* Si hopping along Si¹⁺-O-Si⁴⁺ at a Si(110)/SiO2 interface, model A (across 28: Si-O-Si 150°) at +1.7% strain: HSE06 hybrid DFT E_f (relative to the atom in c-Si) 2.02 eV, energy after the jump minus energy before 1.12 eV, migration barrier 2.72 eV
* Ge hopping along O-Si⁴⁺-O at a Si(110)/SiO2 interface, model D (around 12: Si-O-Si 128° and 127°): r2SCAN (VASP, relaxed, arrangements: 3, mesh: 4) E_f (relative to the atom in c-Si) 3.88 eV